We ran r²SCAN on Ag3AuSeS (I213) and found that its mean atoms-in-molecules (AIM) charge on Ag is 0.38 e, its mean atoms-in-molecules (AIM) charge on Au is -0.04 e, its mean atoms-in-molecules (AIM) charge on Se is -0.47 e and its mean atoms-in-molecules (AIM) charge on S is -0.64 e.
We ran r²SCAN on tetragonal Ni5FeAs (P4/mmm) and found that its mean atoms-in-molecules (AIM) charge on Fe is 0.57 e, its mean atoms-in-molecules (AIM) charge on Ni is -0.06 e and its mean atoms-in-molecules (AIM) charge on As is -0.26 e.
When monoclinic Co4La3Ge4 (C2/m) is calculated with r²SCAN, the mean atoms-in-molecules (AIM) charge on La is 1.49 e, the mean atoms-in-molecules (AIM) charge on Co is -0.29 e and the mean atoms-in-molecules (AIM) charge on Ge is -0.83 e.
We ran r²SCAN on monoclinic Sn2Hf3S8 (C2/m) and found that its mean atoms-in-molecules (AIM) charge on Hf is 2.25 e, its mean atoms-in-molecules (AIM) charge on Sn is 1.19 e and its mean atoms-in-molecules (AIM) charge on S is -1.14 e.
We ran r²SCAN on orthorhombic Al9Mg2Ca3 (Immm) and found that its mean atoms-in-molecules (AIM) charge on Ca is 1.32 e, its mean atoms-in-molecules (AIM) charge on Mg is 1.46 e and its mean atoms-in-molecules (AIM) charge on Al is -0.76 e.
When monoclinic Ga2FeGeO6 (C2/c) is calculated with r2SCAN+U, the mean atoms-in-molecules (AIM) charge on Fe is 1.48 e, the mean atoms-in-molecules (AIM) charge on Ga is 1.95 e, the mean atoms-in-molecules (AIM) charge on Ge is 2.57 e and the mean atoms-in-molecules (AIM) charge on O is -1.32 e.
When triclinic C7H3AsF8N4S3 (P-1) is calculated with r2SCAN+rVV10, the mean atoms-in-molecules (AIM) charge on C is 0.36 e, the mean atoms-in-molecules (AIM) charge on H is 0.11 e, the mean atoms-in-molecules (AIM) charge on As is 3.26 e, the mean atoms-in-molecules (AIM) charge on N is -1.52 e, the mean atoms-in-molecules (AIM) charge on S is 1.86 e and the mean atoms-in-molecules (AIM) charge on F is -0.70 e.
When Ti3NiRhIrGa3 (P-6) is calculated with r²SCAN, the mean atoms-in-molecules (AIM) charge on Ti is 1.47 e, the mean atoms-in-molecules (AIM) charge on Ni is -0.86 e, the mean atoms-in-molecules (AIM) charge on Rh is -1.52 e, the mean atoms-in-molecules (AIM) charge on Ir is -1.81 e and the mean atoms-in-molecules (AIM) charge on Ga is -0.07 e.
We ran r²SCAN on tetragonal In2AgRh (P4/mmm) and found that its mean atoms-in-molecules (AIM) charge on Rh is -0.72 e, its mean atoms-in-molecules (AIM) charge on Ag is -0.31 e and its mean atoms-in-molecules (AIM) charge on In is 0.51 e.
When Ba2Ru3O9 (I23) is calculated with r²SCAN, the mean atoms-in-molecules (AIM) charge on Ba is 1.65 e, the mean atoms-in-molecules (AIM) charge on Ru is 2.02 e and the mean atoms-in-molecules (AIM) charge on O is -1.04 e.
We ran r²SCAN on orthorhombic Mn6NbZr5 (Immm) and found that its mean atoms-in-molecules (AIM) charge on Zr is 0.94 e, its mean atoms-in-molecules (AIM) charge on Nb is 0.10 e and its mean atoms-in-molecules (AIM) charge on Mn is -0.80 e.
When orthorhombic Al6Co (Cmcm) is calculated with r²SCAN, the mean atoms-in-molecules (AIM) charge on Co is -4.45 e and the mean atoms-in-molecules (AIM) charge on Al is 0.74 e.
When AgCrO4 (P21/c) is calculated with r²SCAN, the mean atoms-in-molecules (AIM) charge on Ag is 1.17 e, the mean atoms-in-molecules (AIM) charge on Cr is 2.19 e and the mean atoms-in-molecules (AIM) charge on O is -0.84 e.
We ran r²SCAN on monoclinic TaAg7S6 (Pc) and found that its mean atoms-in-molecules (AIM) charge on Ag is 0.39 e, its mean atoms-in-molecules (AIM) charge on Ta is 2.03 e and its mean atoms-in-molecules (AIM) charge on S is -0.80 e.
We ran r2SCAN+U on trigonal CoNiHgF6 (P-31c) and found that its mean atoms-in-molecules (AIM) charge on Hg is 1.39 e, its mean atoms-in-molecules (AIM) charge on Ni is 1.50 e, its mean atoms-in-molecules (AIM) charge on Co is 1.55 e and its mean atoms-in-molecules (AIM) charge on F is -0.74 e.
We ran r2SCAN+U on orthorhombic TiTl3F6 (Immm) and found that its mean atoms-in-molecules (AIM) charge on Tl is 0.88 e, its mean atoms-in-molecules (AIM) charge on Ti is 2.19 e and its mean atoms-in-molecules (AIM) charge on F is -0.80 e.
We ran r²SCAN on orthorhombic Au2NiBa6 (Pnnm) and found that its mean atoms-in-molecules (AIM) charge on Ba is 0.85 e, its mean atoms-in-molecules (AIM) charge on Ni is -1.67 e and its mean atoms-in-molecules (AIM) charge on Au is -1.71 e.
We ran r2SCAN+U on Na2BaCrO4 (I-42m) and found that its mean atoms-in-molecules (AIM) charge on Na is 0.86 e, its mean atoms-in-molecules (AIM) charge on Ba is 1.56 e, its mean atoms-in-molecules (AIM) charge on Cr is 1.94 e and its mean atoms-in-molecules (AIM) charge on O is -1.31 e.
When tetragonal Sc3Te (P4/mmm) is calculated with r²SCAN, the mean atoms-in-molecules (AIM) charge on Te is -1.63 e.
We ran r²SCAN on tetragonal In11PtLa3 (P4/mmm) and found that its mean atoms-in-molecules (AIM) charge on La is 1.23 e, its mean atoms-in-molecules (AIM) charge on Pt is -1.33 e and its mean atoms-in-molecules (AIM) charge on In is -0.22 e.
We ran r²SCAN on orthorhombic Mo6Nb5Zr (Immm) and found that its mean atoms-in-molecules (AIM) charge on Zr is 1.12 e, its mean atoms-in-molecules (AIM) charge on Nb is 0.55 e and its mean atoms-in-molecules (AIM) charge on Mo is -0.64 e.
When monoclinic MnMg4S5 (C2/m) is calculated with r²SCAN, the mean atoms-in-molecules (AIM) charge on Mg is 1.71 e, the mean atoms-in-molecules (AIM) charge on Mn is 1.30 e and the mean atoms-in-molecules (AIM) charge on S is -1.63 e.
We ran r²SCAN on Fe3Ir3Si2 (R3m) and found that its mean atoms-in-molecules (AIM) charge on Fe is 0.57 e, its mean atoms-in-molecules (AIM) charge on Ir is -1.10 e and its mean atoms-in-molecules (AIM) charge on Si is 0.80 e.
When monoclinic C12H14CuN4O4 (P2_1) is calculated with r2SCAN+rVV10, the mean atoms-in-molecules (AIM) charge on Cu is 1.16 e, the mean atoms-in-molecules (AIM) charge on C is 0.65 e, the mean atoms-in-molecules (AIM) charge on O is -1.25 e, the mean atoms-in-molecules (AIM) charge on N is -1.31 e and the mean atoms-in-molecules (AIM) charge on H is 0.09 e.